DFT results

| compound | symmetry | case | functional | remark | result |
|---|---|---|---|---|---|
| BBaF$_{3}$O | P2$_{1}$/c, No. 14 | substitutional Ni on the B site (NiB), on 1 of 8 sublattice sites | r2SCAN+rVV10 | - | net magnetic moment of the simulation cell (spin only) 3 Bohr magnetons; largest single-site spin moment (m$_{max}$) 1.958 Bohr magnetons |
| O$_{5}$SiTiZn | Cc, No. 9 | substitutional In on the Zn site (InZn), on 1 of 4 sublattice sites | r2SCAN+D3(BJ)-ATM | - | net magnetic moment of the simulation cell (spin only) 1 Bohr magnetons; largest single-site spin moment (m$_{max}$) 0.506 Bohr magnetons |
| CrIr2Rh | I-4m2 | neutral Ir vacancy (site 1 of 2), 32-atom cell | PBEsol | doubtful | net magnetic moment of the simulation cell (spin only) 9.199 Bohr magnetons |
| O$_{9}$S$_{2}$U | P$\bar{1}$, No. 2 | neutral Cu interstitial (Cu$_\text{i}$), simulation box of 24 atoms | SCAN+rVV10 | - | net magnetic moment of the simulation cell (spin only) 1 Bohr magnetons; largest single-site spin moment (m$_{max}$) 0.552 Bohr magnetons |
| La$_{4}$Ni$_{3}$O$_{8}$ | Fmmm, No. 69 | substitutional Cl on the O site (ClO) (site 1 of 3), on 1 of 16 sublattice sites | r2SCAN | doubtful: the cells may be in different spin or electronic states, so their differences needn't come from the stated change | net magnetic moment of the simulation cell (spin only) 4.973 Bohr magnetons |
| BRbS$_{3}$ | P2$_{1}$/c, No. 14 | substitutional Ba on the Rb site (BaRb), on 1 of 8 sublattice sites | r2SCAN | - | net magnetic moment of the simulation cell (spin only) 1 Bohr magnetons; largest single-site spin moment (m$_{max}$) 0.270 Bohr magnetons |
| Hf2PtS6 | P-3m1 | neutral Hf vacancy, 36-atom cell | PBEsol+SOC | doubtful: the moment doesn't fit the electron count, so bands are partly filled on this k-mesh | net magnetic moment of the simulation cell (spin only) 1.595 Bohr magnetons; largest single-site spin moment (m$_{max}$) 0.190 Bohr magnetons; highest atom-resolved orbital moment m$_{L}$ in absolute value 0.002 Bohr magnetons |
| Br$_{4}$CuGa | I$\bar{4}$, No. 82 | substitutional Sn on the Ga site (SnGa), 12.5% Sn doping | r2SCAN | - | net magnetic moment of the simulation cell (spin only) 1 Bohr magnetons; largest single-site spin moment (m$_{max}$) 0.159 Bohr magnetons |
| rock-salt OZn | - | substitutional vanadium on the Zn site, 12.5% V doping | r2SCAN+SOC | - | net magnetic moment of the simulation cell (spin only) 2.955 Bohr magnetons; largest single-site spin moment (m$_{max}$) 2.592 Bohr magnetons; highest atom-resolved orbital moment m$_{L}$ in absolute value 0.048 Bohr magnetons |
| AgO$_{6}$RuSr$_{2}$ | R3, No. 146 | substitutional Ba on the Sr site (BaSr) (6-fold site), on 1 of 8 sublattice sites | optPBE-vdW | - | net magnetic moment of the simulation cell (spin only) 4 Bohr magnetons; largest single-site spin moment (m$_{max}$) 0.916 Bohr magnetons |
| F$_{6}$NbV | Fm$\bar{3}$m, No. 225 | neutral vanadium vacancy (Vac$_\text{V}$), simulation box of 32 atoms | r2SCAN | not the ground state | net magnetic moment of the simulation cell (spin only) 7 Bohr magnetons; largest single-site spin moment (m$_{max}$) 2.302 Bohr magnetons |
| MnPPt$_{5}$ | P4/mmm, No. 123 | substitutional Au on the Pt site (AuPt) (11-fold site), on 1 of 20 sublattice sites | r2SCAN+rVV10 | doubtful | net magnetic moment of the simulation cell (spin only) 19.12 Bohr magnetons |
| Al$_{2}$MgO$_{4}$ | Cmcm, No. 63 | substitutional Na on the Al site (NaAl), 25% Na doping | LDA | - | net magnetic moment of the simulation cell (spin only) 1.994 Bohr magnetons; largest single-site spin moment (m$_{max}$) 0.538 Bohr magnetons |
| YVO4 | I41/amd | Na substituting for Y, 1 in 6 | PBEsol | - | net magnetic moment of the simulation cell (spin only) 2.001 Bohr magnetons; largest single-site spin moment (m$_{max}$) 0.138 Bohr magnetons |
| Li$_{2}$S$_{4}$ThTl$_{2}$ | C2/m, No. 12 | substitutional Bi on the S site (BiS) (next to 1 Li), on 1 of 16 sublattice sites | r2SCAN | - | net magnetic moment of the simulation cell (spin only) 1 Bohr magnetons; largest single-site spin moment (m$_{max}$) 0.364 Bohr magnetons |
| Al$_{4}$Ga$_{4}$Se$_{7}$Te | P3m1, No. 156 | substitutional Hg on the Ga site (HgGa) (site 2 of 4), on 1 of 16 sublattice sites | TM | doubtful: the moment doesn't fit the electron count, so bands are partly filled on this k-mesh | net magnetic moment of the simulation cell (spin only) 0.771 Bohr magnetons; largest single-site spin moment (m$_{max}$) 0.045 Bohr magnetons |
| Al$_{5}$InN$_{6}$ | P3m1, No. 156 | substitutional C on the N site (CN) (site 2 of 6), 16.7% C doping | r2SCAN+D3(BJ) | doubtful | net magnetic moment of the simulation cell (spin only) 0.220 Bohr magnetons; largest single-site spin moment (m$_{max}$) 0.056 Bohr magnetons |
| Mg$_{2}$SeTe | P4/mmm, No. 123 | substitutional Sb on the Se site (SbSe), 6.25% Sb doping | PBEsol+SOC | doubtful: the moment doesn't fit the electron count, so bands are partly filled on this k-mesh | net magnetic moment of the simulation cell (spin only) 0.758 Bohr magnetons; largest single-site spin moment (m$_{max}$) 0.155 Bohr magnetons; highest atom-resolved orbital moment m$_{L}$ in absolute value 0.012 Bohr magnetons |
| CaF$_{6}$Si | Fm$\bar{3}$m, No. 225 | neutral Ca vacancy (VCa), simulation box of 32 atoms | TASK | - | net magnetic moment of the simulation cell (spin only) 2 Bohr magnetons; largest single-site spin moment (m$_{max}$) 0.202 Bohr magnetons |
| wolframite-type InO$_{4}$V | - | substitutional Na on the In site (Na$_\text{In}$), on 1 of 4 sublattice sites | r2SCAN | doubtful | net magnetic moment of the simulation cell (spin only) 2 Bohr magnetons; largest single-site spin moment (m$_{max}$) 0.680 Bohr magnetons |
| AlNO$_{2}$Zn$_{2}$ | Cmc2$_{1}$, No. 36 | substitutional Cu on the Zn site (CuZn), on 1 of 12 sublattice sites | r2SCAN | - | net magnetic moment of the simulation cell (spin only) 1 Bohr magnetons; largest single-site spin moment (m$_{max}$) 0.583 Bohr magnetons |
| GeO$_{4}$Zr | I4$_{1}$/a, No. 88 | substitutional La on the Zr site (LaZr), on 1 of 4 sublattice sites | SOGGA | - | net magnetic moment of the simulation cell (spin only) 0.999 Bohr magnetons; largest single-site spin moment (m$_{max}$) 0.118 Bohr magnetons |
| sphalerite TeZn | - | substitutional As on the Zn site (AsZn), on 1 of 27 sublattice sites | HSE06 | doubtful | net magnetic moment of the simulation cell (spin only) 1 Bohr magnetons |
| Cu$_{2}$MnS$_{4}$Zr | Fmm2, No. 42 | substitutional Mg on the Cu site (MgCu), on 1 of 8 sublattice sites | r2SCAN | - | net magnetic moment of the simulation cell (spin only) 1.001 Bohr magnetons; largest single-site spin moment (m$_{max}$) 4.191 Bohr magnetons |
| Cd$_{3}$S$_{2}$Te$_{2}$Zn | P3m1, No. 156 | neutral Zn vacancy (VZn), simulation box of 32 atoms | BEEF-vdW | doubtful | net magnetic moment of the simulation cell (spin only) 0.223 Bohr magnetons; largest single-site spin moment (m$_{max}$) 0.054 Bohr magnetons |
| rock-salt PbSe | Fm$\bar{3}$m, No. 225 | substitutional Hf on the Pb site (HfPb), 6.25% Hf doping | LDA | doubtful: the moment doesn't fit the electron count, so bands are partly filled on this k-mesh | net magnetic moment of the simulation cell (spin only) 0.744 Bohr magnetons; largest single-site spin moment (m$_{max}$) 0.063 Bohr magnetons |
| CaH12O6Cl2 | P321 | N substituting for O (3-fold site), 1 in 12 | PBEsol+SOC | - | net magnetic moment of the simulation cell (spin only) 1 Bohr magnetons; largest single-site spin moment (m$_{max}$) 0.613 Bohr magnetons; highest atom-resolved orbital moment m$_{L}$ in absolute value 0.000 Bohr magnetons |
| O$_{2}$Zr | P4$_{2}$/nmc, No. 137 | substitutional Au on the Zr site (AuZr), on 1 of 16 sublattice sites | r2SCAN | - | net magnetic moment of the simulation cell (spin only) 1 Bohr magnetons; largest single-site spin moment (m$_{max}$) 0.354 Bohr magnetons |
| monoclinic LaTaO4 | P21/c | Cd substituting for La, 1 in 4 | optPBE-vdW | - | net magnetic moment of the simulation cell (spin only) 0.999 Bohr magnetons; largest single-site spin moment (m$_{max}$) 0.137 Bohr magnetons |
| 4H-SZn | - | substitutional Zr on the Zn site (ZrZn) (site 2 of 2), on 1 of 16 sublattice sites | LDA | doubtful: the moment doesn't fit the electron count, so bands are partly filled on this k-mesh | net magnetic moment of the simulation cell (spin only) 1.833 Bohr magnetons; largest single-site spin moment (m$_{max}$) 0.934 Bohr magnetons |
| 24R-CSi | - | substitutional Ga on the Si site (GaSi) (site 3 of 8), 12.5% Ga doping | r2SCAN+D3(BJ)-ATM | doubtful | net magnetic moment of the simulation cell (spin only) 0.292 Bohr magnetons; largest single-site spin moment (m$_{max}$) 0.177 Bohr magnetons |
| VTaO4 | C2/m | neutral Ta vacancy, 36-atom cell | r2SCAN+rVV10 | - | net magnetic moment of the simulation cell (spin only) 7 Bohr magnetons; largest single-site spin moment (m$_{max}$) 1.393 Bohr magnetons |